First-principles data

[r2SCAN] amorphous In-Ga-Zn-O (In:Ga:Zn = 1:3:6), 7 In atoms, pristine structure from quench run 4 (remark: not checked against measurements; a learned potential made the glass): standard deviation of the initial-state In 1s core-level shift across atoms = 0.24 eV, most negative initial-state In 1s XPS chemical shift from the mean binding energy = -0.32 eV, ΔBE_max(In 1s) (initial-state approximation, referenced to the site average) = 0.45 eV